- diamond cubic Si, Bi(Si) defect, charge 0, spin 1/2, about Td symmetry, nucleus: Si with 4 Si at 2.36 Å, 4.48 Å from the atom with the most spin, mean of 6 alike: DD-PBE0 on HSE06 geometries (remark: the cell is far too small for this state; the isotropic part lacks core polarization) isotropic ²⁹Si hyperfine coupling a -24.6 MHz, axial ²⁹Si hyperfine coupling b (A∥ = a + 2b) 0.09 MHz